Within LDA, orthorhombic Pt2SO (Fmmm) (remark: doubtful: it includes the strain energy of another functional's geometry) is found to have an energy of mixing from PtS and PtO in the P42/mmc structure of 64.30 meV/atom.